Computed values

- RuGe20Te2 (space group No. 164), neutral missing Ge atom (v(Ge)), Ge-rich chemical potentials: r2SCAN+rVV10 energy of formation 1.46 eV
- Y3Pd (space group No. 62), (110) surface: DFT-r2SCAN surface energy σ 1.12 J/m^2